At the r2SCAN level, a V_{Nb}^{×} center in titanium niobium boride (TiNbB4) (No. 164) (54-atom host supercell) shows an average outward displacement of the defect's nearest neighbors of -0.048 angstrom and a largest displacement of a host atom of 0.052 angstrom.

According to rev-vdW-DF2, L12 Pt3Ti (No. 221) has a N(E) within ~0.2 eV of EF of 0.454 states/eV per atom and a mean carrier speed at the Fermi energy of 2.494 10⁵ m/s.